DFT results

orthorhombic Hf₀.₅Zr₀.₅O₂(100) film on an amorphous SiO₂ substrate, O atom (bonded to 1 Si at 1.64 Å, 1 Zr at 2.18 Å and 1 Hf at 2.27 Å; 2.9 Å from the defect's centre; 0.1 Å into the orthorhombic Hf0.5Zr0.5O2 from the interface) at an O vacancy with added Cl (charge -1; 0.1 Å into the amorphous SiO2 from the interface) in a stack | HSE06 (remark: one small model of the interface; the alloy is an ordered stand-in; includes a wider rearrangement of the stack; atoms move off their sites) | intrinsic-atomic-orbital (IAO) charge of O (ground state) -0.88 e